First-principles data

[HSE06] RbGaSb2 (P21/m): calculated minimum vertical gap between the valence and conduction bands = 0.67 eV
[linear response in PBEsol] ZrWRe (Imma, orthorhombic): EPC constant λ = 0.47
[r²SCAN] Na2S2O7 (P-1): frequency of the highest optical mode at q = 0 neglecting LO–TO splitting = 1299 cm⁻¹, Raman shift of the strongest line from 120 to 400 cm⁻¹ = 339 cm⁻¹, Raman efficiency of the most intense line between 120 and 400 cm⁻¹ = 20.2 10⁻⁹ per cm and steradian, total Raman scattering efficiency in the 120–400 cm⁻¹ range (excluding LO modes) = 52.6 10⁻⁹ per cm and steradian, area of the most intense Raman band in the 120–400 cm⁻¹ range as a percentage of the full-spectrum area = 11 %
[r²SCAN] CaZrSi2O7 (C2): calculated minimum vertical gap between the valence and conduction bands = 5.39 eV
[r2SCAN+rVV10] Mg7Si3O13 (P-43n): εs = 5.6
[r²SCAN] Rh2ZnH2 (I4/mmm, tetragonal): cell volume per atom = 9.1 Å³ per atom
[r²SCAN] BaNb2O5 (Pmma, orthorhombic): density = 6.50 g/cm^3, E_hull (compound itself excluded from the hull) = 35 meV per atom, cohesive energy (E_coh) = 6.63 eV per atom, DOS at the Fermi level = 0.22 per eV per atom
[r²SCAN] Th2GeAs (P4/mmm, tetragonal): enthalpy of formation = -1.28 eV per atom